Calculated properties

## PtAgIn₄ [P4/mmm, No. 123]
r2SCAN results
bare intraband plasma frequency ħω_p: 7.22 eV
unscreened plasma energy (minimum over polarisation directions): 7.03 eV
position of the lowest plasmon resonance: 11.10 eV
localised surface plasmon Q factor (−ε1/ε2) for 633 nm light: 0.36
fraction of incident sunlight absorbed by an opaque specimen: 25 %
luminous transmittance of a 10 nm thick film: 19 %

## ScH₂Cl₃ [P6₃/mmc, No. 194]
r2SCAN+rVV10 results
E above hull: 62 meV per atom
E_coh: 3.75 eV per atom
D_calc: 1.89 g/cc

## RbLiPdF6 [P312]
r2SCAN shifted to the HSE06 gap results
long-wavelength index of refraction: 1.56
ε_inf: 2.43
RI at 589 nm: 1.58
Δn(λ → ∞): 0.020
589 nm birefringence: 0.023
V-number: 32

## CdBe₂Se₃ [Fdd2, No. 43]
r2SCAN results
K0: 67 GPa

## Ta2NbIr [Ama2]
r2SCAN results
closest Ta–Nb contact distance: 2.56 Å
closest Ta–Ta contact distance: 2.58 Å
closest Ta–Ir contact distance: 2.86 Å

## C₄H₁₈Cl₆Hg₃N₂O₂S₂ [P1̄, No. 2]
HSE06 results
computed electronic band gap: 4.05 eV

## MgMoRu₂ [P4/mmm, No. 123]
r2SCAN results
EFG Vzz (Mg): 0.08 ×10²¹ V/m²
Mg-site field-gradient asymmetry parameter: 0.00
magnitude of the Mg quadrupole coupling constant: 0.396 MHz
frequency of the uppermost Mg NQR line: 0.119 MHz
EFG Vzz (Mo): 1.57 ×10²¹ V/m²
Mo-site field-gradient asymmetry parameter: 0.00

## Na₃PuV₂S₆ [C2/m, No. 12]
r2SCAN results
volume: 19.6 Å3/atom

## Mg₆Ag₅In [Immm, No. 71]
r2SCAN results
n(Ag 4d) per atom summed over filled states: 9.9
barycentre of the filled part of the Ag 4d band referenced to the Fermi energy: -5.44 eV
n(In 5s) per atom summed over filled states: 1.6
barycentre of the filled part of the In 5s band referenced to the Fermi energy: -5.92 eV
n(In 5p) per atom summed over filled states: 3.6
barycentre of the filled part of the In 5p band referenced to the Fermi energy: -2.81 eV

## monoclinic La₂CoMnO₆
r2SCAN+U results
volume: 11.8 Å3/atom

## HfCoNiZn [F4̄3m, No. 216]
r2SCAN results
volume: 13.6 Å3/atom

## BaPt₄P₆ [C2/c, No. 15]
r2SCAN results
EFG Vzz (Ba): -4.81 ×10²¹ V/m²
Ba-site field-gradient asymmetry parameter: 0.41
magnitude of the Ba quadrupole coupling constant: 27.4 MHz
frequency of the uppermost Ba NQR line: 14.1 MHz

## K₂Ca₃I₈ [C2/m, No. 12]
r2SCAN+rVV10 results
volume: 44.2 Å3/atom

## ZnO [P63mc]
r2SCAN results
K/G: 3.62
longitudinal elastic wave velocity (vl): 5.99 km/s
speed of sound (transverse waves): 2.69 km/s
Debye velocity: 3.04 km/s
ΘD: 397 K
minimum lattice thermal conductivity κ_min: 1.2 W/(m K)
expt.: ZnO (hexagonal, point group 6mm, P63mc): longitudinal speed of sound 6400 m/s, or 6.4 km/s (single crystal, extensional mode); ZnO (wurtzite, P63mc): Debye temperature 416 K (calorimetric, low-temperature limit); ZnO (zincite, P63mc): transverse speed of sound 2.95 km/s

## MnRh₄Ir [Cmmm, No. 65]
r2SCAN results
total DOS at the Fermi energy calculated with SOC: 0.95 per eV per atom
cohesive energy Ec including the spin-orbit interaction: 5.27 eV per atom

## Pd₃Au₂Zn₂ [C2/m, No. 12]
r2SCAN results
L* value: 79
CIE a*: 0.00
yellowness (b*): 2
CIELAB chroma C*: 2